Simulation summary

With r2SCAN+rVV10, we obtain for Bi(BF4)F2 (#8) a calculated smallest direct band-gap energy Eg,dir of 5.82 eV.